First-principles data

Within DFT (PBEsol), TiHf2GeO8 (space group C222) (remark: without LO-TO splitting) is found to have a highest-frequency Γ mode without LO–TO splitting of 839 cm⁻¹.
Within PET-OMAD-S (machine-learned potential), InPd2Cu (space group Fm-3m) (in the HfPd2In lattice) (remark: without LO-TO splitting) is found to have a highest-frequency Γ mode without LO–TO splitting of 136 cm⁻¹.
Bi2RbNaSe4 (space group C2) was studied in DFT (PBEsol) (remark: without LO-TO splitting), where its highest-frequency Γ mode without LO–TO splitting equals 169 cm⁻¹.
Within PET-OMat-S (machine-learned potential), Rh6ZrSc (space group P4/mmm) (remark: without LO-TO splitting) is found to have a highest-frequency Γ mode without LO–TO splitting of 237 cm⁻¹.
Within DFT (PBEsol), AgYSe2 (space group C2/m) ((010) biaxial strain, ε = -1%) (remark: without LO-TO splitting) is found to have a highest-frequency Γ mode without LO–TO splitting of 206 cm⁻¹.
WTiC (space group I4_1md) was studied in SevenNet-l3i5 (machine-learned potential) (remark: doubtful: it relaxed to a cell whose proportions differ from the given one's by over 8%; without LO-TO splitting), where its highest-frequency Γ mode without LO–TO splitting equals 705 cm⁻¹.
Al2CuCo3 (space group P4mm) ((001) biaxial strain, ε = +3%) was studied in DFT (PBEsol) (remark: without LO-TO splitting), where its highest-frequency Γ mode without LO–TO splitting equals 341 cm⁻¹.
Within DFT-LDA, Li2InCl3 (space group P-4m2) (at 4 GPa) (remark: without LO-TO splitting) is found to have a highest-frequency Γ mode without LO–TO splitting of 517 cm⁻¹.